First-principles data

Compound & Case & Theory & Remark & d_Br-Ti [Å] & Br(adsorbate)-Ir(surface) bond distance [Å] & Height relative to the topmost heavy atom of the surface before adsorption [Å] \\
\hline
Ir(111), with a quarter layer of O in fcc hollows (2×2) & Br atom (bonded to Ti, and to Ir of the surface; one of 3 alike) of intact adsorbed TiBr4, coverage 0.98 per nm² & r²SCAN+rVV10 & at best metastable, as a reacted form is lower; a bond of the surface opens & 2.60 & 2.55 & 1.3 \\